DFT results

amorphous Si3N4 with 4.3 NH2 and 4.3 NH per 100 Å² of surface, reaction N-H* + IiPr → N* and (IiPr·H)* (IiPr = 1,3-diisopropylimidazol-2-ylidene), surface cell area 2.33 nm² | ωB97M-V//r2SCAN+rVV10 (remark: not checked against measurements; its edge-sharing tetrahedra may be unusually reactive; one patch of a glass that a learned potential made; the slab has a lower form) | adsorbed-product state energy with respect to the isolated reactants -0.84 eV
NEt3 adsorbed on bare Co(0001), coverage 1.19 per nm², intact | rev-vdW-DF2 (remark: the same calculation in r2SCAN+rVV10 missed its lab check) | E_ads (negative for stable adsorption) -0.91 eV
Co-decorated (10-12)[1-210] symmetric tilt grain boundary in hcp Ru, substituted for Ru, areal solute concentration 1.46 atoms/nm² | LDA + Landauer transport (remark: the same calculation in r2SCAN missed its lab check on pure metals' clean boundaries; what a magnetic solute adds depends strongly on the functional; the functionals differ on the solute's moment; may not be converged; its magnetic state is unsure) | spin-up resistance-area product 1.05 fΩ m² | AR_↓ 1.05 fΩ m²
non-crystalline In-Ga oxide of metal composition In:Ga = 3:1, O atom (bonded to 2 In and 1 Ga; 3.54 Å from the defect) at an O vacancy (charge +2; the missing O was bonded to 3 In; nearest metals In at 2.3 Å, In at 2.5 Å, In at 2.6 Å, In at 2.6 Å and Ga at 3.5 Å) | DFT-r2SCAN (remark: such values missed their lab check; a learned potential made the glass) | ¹⁷O quadrupole coupling constant (C_Q) -2.72 MHz | quadrupole asymmetry parameter η 0.85